Calculations on the Cr interstitial in MoN (molybdenum nitride) [No. 62] with PBEsol on r2SCAN geometries (remark: not checked against measurements; the perfect host can distort, which makes this less sure) yield a solution energy of Cr relative to bulk Cr of 4.03 eV.